DFT results

| formula | space group | method | result |
|---|---|---|---|
| SrAl2SnS6 | C2/c | r2SCAN+rVV10 | C46 9.3 GPa |
| La4FeBi2 | I4/mmm | r2SCAN+rVV10 | C11 94.1 GPa; C12 27.2 GPa; C13 38.1 GPa; C33 96.7 GPa; C44 23.2 GPa; C66 41.2 GPa |